DFT results

- Si–N bond cleavage in the silicon nitride cluster model Si(NH₂)₂F-NHSiH₃ by two HF molecules in aqueous solution, reactants plus 3 explicit H2O, preformed etchant complex conc. 1 M, associative mechanism: PBE0-D3(BJ)/SMD//B3LYP-D4 (remark: this method missed its lab check) Gibbs free energy of the fourth transition state (2 H transfers) relative to the separated reactants at 25 °C -65.0 kJ/mol, free energy of the adduct INT4 relative to the isolated reactants at 25 °C -75.4 kJ/mol, Gibbs free energy of the fifth transition state (Si–N bond cleavage) relative to the separated reactants at 25 °C -52.8 kJ/mol, ΔG of the product complex vs. separated reactants (25 °C) -134.5 kJ/mol
- the aqueous cleavage of the Si-O bond of SiF3-OSi(OH)3 (a cluster model of SiO2) by H3PO4, 3 further explicit waters, etchant at 1 mol/L, associative path: LC-ωPBE-D3(BJ)/SMD//B3LYP-D4 (remark: this method missed its lab check) ΔG(TS4) vs. separated reactants (H transfer, 25 °C) 37.0 kJ/mol, free energy of the adduct INT4 relative to the isolated reactants at 25 °C 35.0 kJ/mol, Gibbs free energy of the fifth transition state (Si–O bond cleavage) relative to the separated reactants at 25 °C 41.8 kJ/mol, ΔG of the product complex vs. separated reactants (25 °C) 11.8 kJ/mol
- the aqueous cleavage of the Si-N bond of Si(NH2)2F-N(SiH3)2 (a cluster model of silicon nitride) by water, 3 further explicit waters, in pure water, associative path: ωB97M-V/SMD//B3LYP-D4 (remark: this method missed its lab check) Gibbs energy of the fourth transition state relative to the separated reactants (Si-O forms and H transfer, 25 °C) 37.6 kJ/mol, free energy of the adduct INT4 relative to the isolated reactants at 25 °C -45.6 kJ/mol, ΔG of the fifth intermediate (adduct) vs. separated reactants at 25 °C 21.5 kJ/mol, Gibbs energy of the sixth transition state relative to the separated reactants (H transfer, 25 °C) 27.3 kJ/mol, relative Gibbs energy of adduct IM6 at 25 °C (separated reactants = 0) 18.0 kJ/mol, ΔG of the product complex vs. separated reactants (25 °C) -46.3 kJ/mol
- aqueous-phase reaction of HF₂⁻ with SiH₂(OH)-Si(OH)₃ (Si cluster model) that breaks the Si-Si bond, microsolvated by 3 extra waters, 1 mol/L etchant, associative route: LC-ωPBE-D3(BJ)/SMD//B3LYP-D4 (remark: this method missed its lab check; in ωB97M-V/SMD it lies below a neighboring minimum, so is no barrier from that side) ΔG(TS4) vs. separated reactants (H transfer, 25 °C) 85.8 kJ/mol